formula & symmetry & theory & result \\
\hline
As2Te2S & P-1 & r2SCAN+rVV10 & elastic constant (C24) -2.7 GPa; elastic constant (C25) 1.9 GPa; elastic constant (C26) 6.2 GPa; elastic constant (C34) 1.7 GPa; elastic constant (C35) -8.2 GPa; elastic constant (C36) -2.0 GPa \\
Ca2Mo3As3 & P-6m2 & DFT-r2SCAN & elastic constant (C11) 127 GPa; elastic constant (C12) 40.6 GPa; elastic constant (C13) 40.3 GPa; elastic constant (C33) 241 GPa; elastic constant (C44) 18.7 GPa \\
Sc2Rh3Pt3 & Pmmm & DFT-r2SCAN & elastic constant (C44) 137 GPa; elastic constant (C55) 137 GPa; elastic constant (C66) 137 GPa \\
Ag1 In5 Y1 & P4/mmm, tetragonal & DFT-r2SCAN & elastic constant (C11) 91.1 GPa; elastic constant (C12) 30.2 GPa; elastic constant (C13) 50.7 GPa; elastic constant (C33) 86.6 GPa; elastic constant (C44) 16.0 GPa; elastic constant (C66) 18.3 GPa \\